{"compound": "Nb2AlC", "space_group": "R-3m", "method": "PBEsol", "remark": "without LO-TO splitting", "maximum zone-center phonon frequency (no LO-TO splitting) [cm⁻¹]": 667}